Computed values

TASK gives Cu2BaSe2 [I4/mmm] a calculated min. direct gap minus Eg (TASK mGGA) of 0.00 eV. r2SCAN predicts that Pb3SiO8 (10-10) [P3221] (remark: perhaps lowered by a distortion) has a surface energy γ of 0.40 J/m^2.